DFT results

YbAg2Si2 (space group I4/mmm) by r²SCAN => average interband ε₂ between 800 and 2500 nm 32
Pr3Ni6Si2 (space group Im-3m) by r²SCAN => ε″ (interband, 3 eV) 14, ε″ (interband, 5 eV) 6.5
KAtBr4 (space group I4/mcm) by r2SCAN+rVV10 => V/N 36.6 Å³/atom
C28H46Li2N4 (space group P-1) by r2SCAN+rVV10 => ΔE_f -0.10 eV/atom